| Crystal | Space group | Case | Theory | E_surf [J/m2] |
|---|---|---|---|---|
| Sr6ZrO8 | Fm-3m | (111) surface | r2SCAN meta-GGA | 1.23 |